DFT results

1. a-InGaZnO4 cooled at a rate of 270 × 10¹² K/s, In atom (bonded to 5 O at 2.10 to 2.20 Å), defect-free, quenched sample 1: r2SCAN with semicore states (remark: such values missed their lab check, which had only other elements; a learned potential made the glass) quadrupole coupling C_Q of ¹¹⁵In 255 MHz